When a sheet of MoS2 (+2% biaxial strain in its plane) is calculated with REBO (force field), the strain energy per atom is 13.97 meV per atom and the average in-plane stress (tensile positive) is 3.720 N/m.

We ran PBEsol on Al8C3Si3 in Cm (+3% (001) biaxial strain, out-of-plane dimension fixed) (remark: doubtful) and found that its strain energy per atom is 16.62 meV per atom.

When Ba2ZnTeO6 in Fm-3m (+2% biaxial strain parallel to (001)) is calculated with PET-OMAD-S (machine-learned potential), the strain energy per atom is 5.238 meV per atom and the average in-plane normal stress (+ tensile, − compressive) is 2.838 GPa.

When TiCoAgAl in P4mm (-3.6% biaxial strain in the (001) plane) is calculated with EAM (force field) (remark: doubtful: it relaxed to a cell whose proportions differ from the given one's by over 8%), the strain energy per atom is 16.53 meV per atom and the average in-plane normal stress (+ tensile, − compressive) is -5.042 GPa.

When Al2Te3 in R3 (+1.5% [1-100]/[0001] shear strain) is calculated with PBE, the strain energy per atom is 0.241 meV per atom and the tangential stress is 0.161 GPa.

We ran PBE+D3 on MgZnO2 in P3m1 (-2% biaxial strain parallel to (10-10)) and found that its strain energy per atom is 4.446 meV per atom and its average in-plane normal stress (+ tensile, − compressive) is -2.726 GPa.

We ran optB88-vdW on GeSi2O6 in C222 (+1% uniaxial strain along [100]) and found that its strain energy per atom is 0.495 meV per atom and its applied uniaxial stress (σ > 0 for tension) is 1.109 GPa.

We ran r2SCAN+D3(BJ) on In3GaSe3S in P3m1 (+2% (0001) biaxial strain, out-of-plane dimension fixed) and found that its strain energy per atom is 6.727 meV per atom and its average in-plane normal stress (+ tensile, − compressive) is 1.873 GPa.

We ran PBEsol on HgCdSe2 in P3m1 (+1.5% [1-100]/[0001] shear strain) and found that its strain energy per atom is 0.235 meV per atom and its tangential stress is 0.174 GPa.

We ran rev-vdW-DF2 on PbC2O4 in P-1 (+1% (001) biaxial strain, out-of-plane dimension fixed) and found that its strain energy per atom is 0.279 meV per atom and its average in-plane normal stress (+ tensile, − compressive) is 0.791 GPa.

We ran GFN1-xTB (tight binding) on InGa3O6 in Cm ([010] axis strained uniaxially by +1.5%) and found that its strain energy per atom is 1.531 meV per atom and its applied uniaxial stress (σ > 0 for tension) is 2.721 GPa.

When Zn3In2S6 in P3m1 (+3.6% (0001) biaxial strain, out-of-plane dimension fixed) is calculated with r2SCAN+D4, the strain energy per atom is 26.12 meV per atom and the average in-plane normal stress (+ tensile, − compressive) is 5.054 GPa.

When Pt2Ni2SiGe3 in Pm (+3% (010) biaxial strain, out-of-plane dimension fixed) is calculated with SevenNet-0 (machine-learned potential), the strain energy per atom is 19.55 meV per atom and the average in-plane normal stress (+ tensile, − compressive) is 5.069 GPa.

When NaSbTe2 in R-3m (ε = +3.6% along [0001], all other strain components zero) is calculated with LDA, the strain energy per atom is 4.716 meV per atom and the applied uniaxial stress (σ > 0 for tension) is 1.469 GPa.

When CdZnTe2 in P3m1 (+1.5% biaxial strain in the (0001) plane) is calculated with PBEsol, the strain energy per atom is 3.337 meV per atom and the average in-plane normal stress (+ tensile, − compressive) is 1.210 GPa.

We ran MACE-MPA-0 (machine-learned potential) on Co4HfZrSi4 in C2/m (+2% biaxial strain parallel to (010)) and found that its strain energy per atom is 10.87 meV per atom and its average in-plane normal stress (+ tensile, − compressive) is 6.113 GPa.